DFT results

[AM05] rhombohedral ordered Sn0.125Ge0.125Si0.75 (R3m): lowest optical-branch frequency at the BZ center (negative for an imaginary mode) = 81.27 cm^-1
[SevenNet-0 (machine-learned potential)] orthorhombic CoPtCu2 (Pmmm) (remark: doubtful: it relaxed to a cell whose proportions differ from the given one's by over 8%): lowest optical-branch frequency at the BZ center (negative for an imaginary mode) = 76.26 cm^-1
[MACE-MPA-0 (machine-learned potential)] zinc aluminum selenide, nanosheet, in the unit cell of ZnAl2S4: lowest optical-branch frequency at the BZ center (negative for an imaginary mode) = 24.74 cm^-1
[PBEsol] monoclinic ScGaAl2N4 (Pm), uniaxial strain ∥ [010]: +0.75%: lowest optical-branch frequency at the BZ center (negative for an imaginary mode) = 149.8 cm^-1, ⟨ε_∞⟩ = 5.560, mean long-wavelength refractive index = 2.358
[PET-OMAD-S (machine-learned potential)] ZrTiN2 (P-6m2), -1.5% biaxial strain in the (0001) plane: lowest optical-branch frequency at the BZ center (negative for an imaginary mode) = 209.5 cm^-1
[PET-MAD-S 1.6 (machine-learned potential)] monoclinic InAlGaAs3 (Cm): lowest optical-branch frequency at the BZ center (negative for an imaginary mode) = 48.55 cm^-1
[PBE] cubic LaAlO3 (Pm-3m), +1.12% shear strain between [001] and [110]: lowest optical-branch frequency at the BZ center (negative for an imaginary mode) = 128.3 cm^-1
[rigid-ion Morse (force field)] tetragonal BaSr2Zr3O9 (P4/mmm): lowest optical-branch frequency at the BZ center (negative for an imaginary mode) = 68.60 cm^-1
[r2SCAN] tetragonal Pb2CGe (P-4m2): lowest optical-branch frequency at the BZ center (negative for an imaginary mode) = 46.69 cm^-1
[PBEsol] rhombohedral ordered In0.4Ga0.6P (R3m), external pressure of 6 GPa: lowest optical-branch frequency at the BZ center (negative for an imaginary mode) = 36.19 cm^-1
[LDA] hexagonal Sn3P4 (P63/m): lowest optical-branch frequency at the BZ center (negative for an imaginary mode) = -147.6 cm^-1
[PET-OMAD-S (machine-learned potential)] trigonal Hg3Zn2CdS3Se3 (P31m): lowest optical-branch frequency at the BZ center (negative for an imaginary mode) = 31.55 cm^-1
[MACE-MPA-0 (machine-learned potential)] cubic lanthanum hexaboride (Pm-3m), external pressure of 4 GPa: lowest optical-branch frequency at the BZ center (negative for an imaginary mode) = 171.7 cm^-1
[PET-OMat-S (machine-learned potential)] tetragonal elemental bismuth (P4/nmm), external pressure of 1.5 GPa: lowest optical-branch frequency at the BZ center (negative for an imaginary mode) = 20.86 cm^-1
[LDA] hexagonal ordered InTe0.5Se0.5 (P-6m2): lowest optical-branch frequency at the BZ center (negative for an imaginary mode) = 10.29 cm^-1
[PET-MAD-S 1.6 (machine-learned potential)] CaPb3I8, nanosheet: lowest optical-branch frequency at the BZ center (negative for an imaginary mode) = 26.27 cm^-1